Formula; Symmetry; Case; Functional; Remark; ΔEf (q = +1, EF = E_VBM) at a hydrostatic volume change ΔV/V0 = -1.5% [meV]; ΔEf (q = +1, EF = E_VBM) at a hydrostatic volume change ΔV/V0 = +1.5% [meV]; ΔE_form (-2% biaxial strain, (001) plane, q = +1, EF at VBM) [meV]; ΔE_form (+2% biaxial strain, (001) plane, q = +1, EF at VBM) [meV]; Strain-induced shift in formation energy for the lowest-energy defect orientation, uniaxial stress along [100], -1% strain, q = +1, EF = E_VBM [meV]; Strain-induced shift in formation energy for the lowest-energy defect orientation, uniaxial stress along [100], +1% strain, q = +1, EF = E_VBM [meV]
4H-SiC; P63mc, hexagonal; S_C-Ga_Si pair, lowest-energy structure taken separately for each charge; HSE06; not checked against measurements; 289; -282; 777; -575; 195; -113